Calculated properties

At the r2SCAN+rVV10 level, a surface Si atom (bonded to 3 Si, and to Ge of the adsorbate; 0.3 Å below the adsorbate-free surface's top heavy atom) beside reacted GeH4 (split into GeH3 (on Si) and H (on Si)) on clean Si(100)-p(2×2) with buckled dimers (coverage 0.85 per nm²) (remark: other products may be lower) shows a shortest bond length Si-Si of 2.35 Å, a longest bond length Si-Si of 2.38 Å and a bond length Si-Ge (to the adsorbate) of 2.37 Å.
According to ωB97X-D3(BJ), the reactant complex of the gas-phase reaction MoO2Br2 + Si(OH)(NH2)3 → MoO2(OSi(NH2)3)Br + HBr (singlet; second reactant: a molecular model of a silanol on nitride; surface modeled: silicon nitride) has a Mo-Br distance (bond that the reaction breaks) of 2.53 Å, a Mo-Br Mayer bond order (bond that the reaction breaks) of 0.86, a H-O distance (bond that the reaction breaks) of 0.96 Å, a H-O Mayer bond order (bond that the reaction breaks) of 0.91, a Mo-O distance (bond that the reaction forms) of 2.43 Å and a Mo-O Mayer bond order (bond that the reaction forms) of 0.22.
At the B2GP-PLYP-D3(BJ)//ωB97X-D3(BJ) level, gaseous SiMe(OMe) (name: methoxo(methyl)silicon) (remark: not checked against measurements; more diffuse functions might bind the anion more; the ion is at best metastable) shows an adiabatic electron affinity of 0.06 eV and an anion vertical detachment energy of 0.22 eV.
At the r²SCAN level, an O atom (bonded to 2 Ga and 2 Zn; to 2 Ga and 1 Zn without the defect; 2.93 Å from the defect) at an O vacancy (charge 0; the missing O was bonded to 1 In, 1 Ga and 1 Zn; nearest metals Ga at 1.4 Å, Zn at 1.5 Å, In at 2.8 Å, Ga at 3.3 Å and Zn at 3.5 Å) in amorphous In-Ga-Zn-O (In:Ga:Zn = 1:1:4) (remark: such values missed their lab check; a learned potential made the glass) shows a quadrupole coupling C_Q of ¹⁷O of 3.28 MHz and a field-gradient asymmetry η of 0.72.
According to r2SCAN with HSE06 band edges, the point defect P_O in dicopper oxide (Pn-3m) (remark: such peaks were too low in GaN; this method missed its lab check on levels) has an emission peak if radiative (hole capture at charge -1) of 1.02 eV.
At the r2SCAN+rVV10 level, GaN (wurtzite), Sc content 25% of all cation sites, adjacent basal planes filled in turn by Sc (stress-free, Ga36Sc12N48 cell, single domain) (remark: not checked against measurements) shows a piezoelectric constant e33 of 0.82 C/m², a piezoelectric constant e31 of -0.34 C/m², a piezoelectric constant e15 of -0.42 C/m² and a piezoelectric constant e31,f of a clamped film of -0.62 C/m².
At the r²SCAN level, the point defect Si_W in tungsten mononitride (Pm-3m) (rich limits set by the pure elements or spontaneous vacancies, ignoring other compounds) (remark: not checked against measurements) shows a solution energy (W-rich, Si from bulk Si) of 2.49 eV and a solution energy (N-rich, Si from bulk Si) of 1.54 eV.
According to PBE0-D3(BJ), the gas-phase reaction [GaH2(OEt)]2 → 2 GaH2(OEt) (remark: not checked against measurements) has a dissociation enthalpy at 298 K of 186.4 kJ/mol and a reaction entropy at 298 K and 1 bar of 206 J/(mol K).
According to PBEsol on r2SCAN+rVV10 geometries, a wurtzite Al0.67Sc0.33N(0001) thin-film capacitor with its top and bottom Al(111) electrodes shorted together (8 cation planes thick, ordered alloy with zigzag chains of the rarer cation, fcc Al strained to fit the film, abrupt single-domain model, with 1/3 N added for each outermost cation at its top interface, at the bottom electrode) (remark: the same calculation in r2SCAN+rVV10 missed its lab check; an electrode reconstructed; includes any change in the interface's bonding) has a change in the electron barrier on polarization switching (pointing away from the electrode minus toward it) of -0.23 eV.
At the HSE06 on r2SCAN geometries level, hexagonal SiC (4H, P6₃mc) containing 7.6×10²⁰ Sn atoms/cm³ in place of 1.56% of the C atoms (periodic array of neutral dopants, site beside 4 Si (hexagonal), at the undoped r2SCAN lattice, site symmetry 3m, no spin-orbit coupling) (remark: not checked against measurements) shows a calculated band gap of the undoped host of 3.136 eV.
According to r2SCAN on r2SCAN+rVV10 geometries, a surface Co atom (bonded to 9 Co, and to N of the adsorbate; 0.2 Å above the adsorbate-free surface's top heavy atom) beside reacted N2O (split into N2 (on Co) and O (on Co)) on clean (0001) surface of cobalt (coverage 1.19 per nm²) (remark: other products may be lower) has a Bader charge of Co (ground state) of 0.14 e, a Bader charge of Co (with the core hole, counting its charge) of 0.05 e, a local spin moment of Co (ground state) of 1.56 μB and a local spin moment of Co (with the core hole) of 0.42 μB.
According to RPBE + dilute-defect thermodynamics, LaSi2 (I41/amd) (0.2 at.% excess Si) (remark: the same calculation in r2SCAN missed its lab check on diffusion in compounds) has an effective activation energy at 300 °C of diffusion by the Si vacancy, formation plus migration (along c) of 1.58 eV and an effective activation energy at 300 °C of diffusion by the La antisite-vacancy pair, formation plus migration (along c) of 8.19 eV.
According to r2SCAN + transition-state theory with r2SCAN vibrations, the Si adatom on the Si-terminated (210) surface of CsCl-type RuSi (ideal cut, lowest-energy termination) (remark: this method missed its lab check on pure metals' adatoms; this ideal face wouldn't be stable in equilibrium) has a log10 of the defect's own diffusion coefficient in cm²/s at 300 °C (along [001]) of -8.5.
At the r2SCAN ΔSCF on HSE06 geometries level, the mean line of the regular Al atoms inside the amorphous Al2O3 in a stack of (001)Ge/Al2O3 structure (remark: one small model of the interface) shows a core-level Al 2p binding energy (from the valence band maximum of Ge, calibrated to one measured line) of 74.43 eV.
At the r2SCAN-D4//rev-vdW-DF2 level, solid Pd(acac)2 (molecular crystal, space group P21/c, 2 formula units per primitive cell) (remark: the same calculation in rev-vdW-DF2 missed its lab check on differences between like compounds; melting and decomposition are ignored; this method overstates metal-organics' vapor pressures, on average over tenfold) shows a log10 of the vapor pressure in Pa (25 °C) of -3.7, a log10 of the vapor pressure in Pa (100 °C) of 0.5, a log10 of the vapor pressure in Pa (150 °C) of 2.5, a log10 of the vapor pressure in Pa (200 °C) of 4.0 and a sublimation temperature at a vapor pressure of 1 Torr of 414 K.
At the PBE0-D3(BJ)//ωB97X-D3(BJ) level, the gas-phase electron–WHF3 collision process yielding the WF3⁺ fragment ion, a neutral H atom and 2 free electrons (remark: not checked against measurements; a ground state's spin is unsure) shows a thermochemical threshold energy at 0 K of 11.27 eV.